[DFT (r2SCAN)] amorphous InGaZnO4, Zn atom (neighbours O at 1.97, 1.99 and 2.00 Å; H at 1.63 Å; nearest metal Zn at 2.71 Å; 1.63 Å from the defect) at an O vacancy holding two H (charge +1; as two H on metals; the missing O was bonded to 1 Ga and 3 Zn; nearest metals Zn at 1.8 Å, Zn at 1.9 Å, Zn at 2.6 Å, Ga at 3.1 Å and In at 3.4 Å) (remark: a learned potential made the glass; the structure isn't a minimum in HSE06; the isotropic part lacks core polarization; this form is never the stable one in HSE06): isotropic ⁶⁷Zn hyperfine coupling = 33.8 MHz, principal ⁶⁷Zn hyperfine value (smallest in size) = 30.5 MHz, principal ⁶⁷Zn hyperfine value (middle in size) = 31.4 MHz, principal ⁶⁷Zn hyperfine value (largest in size) = 39.4 MHz
[PBEsol on HSE06 geometries] wurtzite GaN in P63mc, vacancy of Ga, charge -1, spin 1, about Cs symmetry, nucleus: Ga with 4 N at 1.92 to 1.95 Å, 1.92 Å from the atom with the most spin, mean of 4 alike: quadrupole coupling eQVzz/h of ⁶⁹Ga = 11.6 MHz, net spin on the atom (in its Voronoi cell) = -0.002 electrons
[HSE06 on r²SCAN geometries] amorphous Ga-Zn mixed oxide with a molar Ga-to-Zn ratio of 2:1, Ga atom (neighbours O at 1.82, 1.84, 1.84 and 1.86 Å; nearest metal Zn at 3.19 Å; 4.67 Å from the defect) at an O vacancy (charge +1; the missing O was bonded to 2 Ga and 1 Zn; nearest metals Ga at 1.9 Å, Zn at 2.0 Å, Ga at 2.2 Å, Ga at 3.2 Å and Ga at 3.5 Å) (remark: a learned potential made the glass; this form is never the stable one in HSE06): net s spin on the atom (in its PAW sphere) = 0.002 electrons, net p spin on the atom (in its PAW sphere) = 0.002 electrons, net d spin on the atom (in its PAW sphere) = 0.001 electrons
[LAK on r²SCAN geometries] amorphous indium gallium zinc oxide with an atomic ratio of In:Ga:Zn = 3:1:2, In atom (bonded to 6 O at 2.14 to 2.42 Å), pristine structure from quench run 4 (remark: such values missed their lab check, which had only other elements; a learned potential made the glass): quadrupole coupling C_Q of ¹¹⁵In = 128 MHz
[ωB97M-V//PBE0-D3(BJ)] gas-phase reaction TiEt(OMe)3 → Ti(OMe)3 + Et: bond dissociation enthalpy at 298 K = 211.8 kJ/mol, Gibbs energy of reaction at 298 K and 1 bar = 148 kJ/mol, Gibbs energy of reaction at 500 K and 1 bar = 104 kJ/mol, Gibbs energy of reaction at 700 K and 1 bar = 59 kJ/mol
[CCSD(T)//PBE0-D3(BJ)] gas-phase reaction AlCl2(OEt) → AlCl2 + OEt (remark: not checked against measurements): bond dissociation enthalpy at 298 K = 479.2 kJ/mol
[HSE06 + Boltzmann transport with a constant mean free path] LuNiC2 in Amm2, r2SCAN structure, axes a < b < c (remark: not checked against measurements; the lattice has imaginary phonons at 295 K in one or more functionals): transverse orbital magnetoresistance Δρ/ρ (averaged over three axes, with field times mean free path at 100 T nm) = 0.51 %, transverse orbital magnetoresistance Δρ/ρ (averaged over three axes, with field times mean free path at 1000 T nm) = 20 %, longitudinal orbital magnetoresistance Δρ/ρ (averaged over three axes, with field times mean free path at 100 T nm) = 0.18 %, longitudinal orbital magnetoresistance Δρ/ρ (averaged over three axes, with field times mean free path at 1000 T nm) = 10 %
[ωB97M-V//ωB97X-D3(BJ)] gaseous SnEt2Cl2, name: dichlorodiethyltin: change in the cation's energy on relaxing from the neutral's geometry = -0.68 eV